{"compound": "Sr6TiMnSn2O14", "space_group": "Amm2", "method": "DFT (r2SCAN)", "mean electron mass [m_e]": 0.50}